First-principles data

Crystal & Symmetry & Case & Method & Remark & Result \\
\hline
monoclinic HfO2 & P21/c & point defect Ir_Hf, net spin 1 μB at charge -2 and 0 μB at charge -3 & HISS & one charge is never the lowest (negative U); this method missed its lab check & transition level ε(−2/−3) measured from the VBM 4.96 eV; transition level ε(−2/−3) measured down from the CBM 1.62 eV \\
an extra Mo atom in amorphous Ga2O3 & - & mean over cells' lowest sites & HSE06 on r2SCAN geometries & not checked against measurements; a learned potential made the glass; charge or spin leaves the guest in some cells; an electronic state is unsure; a charge between them is left out, as it didn't stay on the guest & transition level ε(+3/0) measured from the VBM 3.38 eV \\
nickel adatom on a single layer of GaS in vacuum, with no substrate & - & - & dielectric-dependent range-separated hybrid r2SCAN & the defect holds the carrier little better than the perfect sheet does; such values missed their lab check & transition level ε(+2/+1) measured from the VBM -0.10 eV; transition level ε(+2/+1) measured down from the CBM 4.39 eV; ε(+2/+1) vs. vacuum -7.43 eV \\
β-Si3N4 & - & point defect Ti_i, net spin 2 μB at charge 0 and 1 μB at charge -1, in a metastable form at charge 0 & HISS & one charge is never the lowest (negative U); this method missed its lab check & acceptor ionization energy (0/−1) 4.41 eV; transition level ε(0/−1) measured down from the CBM 2.21 eV \\
Si & - & C_Si-H_i pair, in its lowest form at each charge & DD-r2SCAN & - & transition level ε(+1/0) measured from the VBM 0.13 eV; rate of change with pressure of ET − EV for the (+1/0) level -2 meV/GPa; pressure dependence of the (+1/0) level depth below EC, d(EC − ET)/dP -15 meV/GPa \\
t-ZrO2 & - & point defect Pt_i & DD-RSH-CAM & a lower state may be missing; spin-orbit coupling matters here, and is left out; less sure for a partly filled d or f shell; this method missed its lab check & transition level ε(+4/+2) measured from the VBM 3.14 eV; transition level ε(+4/+2) measured down from the CBM 3.53 eV; transition level ε(+2/0) measured from the VBM 4.11 eV; transition level ε(+2/0) measured down from the CBM 2.55 eV \\
an adatom of Sb on free-standing monolayer 1T-SnS2 & - & - & rev-vdW-DF2 & depends on the cell's size; a carrier spreads over the cell; such values missed their lab check & transition level ε(+1/0) measured from the VBM 1.08 eV; donor ionization energy (+1/0) 0.41 eV; ε(+1/0) vs. vacuum -5.87 eV \\
zinc-blende SiGe & F-43m & Va_Si-F_i pair, an ordered alloy, net spin 0 μB at charge +1 and 1 μB at charge 0 & HISS & the same atoms are lower as another defect; this method missed its lab check & transition level ε(+1/0) measured from the VBM 0.36 eV; donor ionization energy (+1/0) 0.99 eV \\